Computed values

formula, symmetry, system, method, remark, principal ²⁹Si hyperfine value (smallest in size) [MHz], principal ²⁹Si hyperfine value (middle in size) [MHz], principal ²⁹Si hyperfine value (largest in size) [MHz]
Si-I, -, "defect pair of substitutional B and substitutional Au (BSi–AuSi), charge 0, spin 1, about C1 symmetry, nucleus: Si with 4 Si at 2.35 to 2.36 Å, 6.82 Å from the atom with the most spin", HSE06 hybrid DFT, the ground state is unsure; the isotropic part lacks core polarization, -8.57, -8.91, -15.7
β-Si3N4, -, "defect pair of the O interstitial and C replacing Si (O_i–C_Si), charge -1, spin 1/2, about C1 symmetry, nucleus: Si with 4 N at 1.71 to 1.75 Å, 1.71 Å from the atom with the most spin", HSE06 hybrid DFT, this charge is never the stable one; the isotropic part lacks core polarization, 31.4, 33.3, 34.3
4H-SiC, No. 186, "defect pair of the O interstitial and B replacing C (O_i–B_C), 4H polytype, charge +2, spin 1/2, on the quasi-cubic site of C, about Cs symmetry, nucleus: Si with 3 C at 1.84 to 1.86 Å and 1 B at 1.96 Å, 1.96 Å from the atom with the most spin, mean of 2 alike", HSE06 hybrid DFT, the isotropic part lacks core polarization, 8.20, 8.33, -53.9